First-principles data

compound & system & method & energy relative to the unstrained cell [meV/atom] & mean in-plane stress, positive in tension [N/m] \\
\hline
Ga2In2SSe3 & 2D form, -1.5% biaxial strain in its plane & PBEsol & 3.926 & -1.284 \\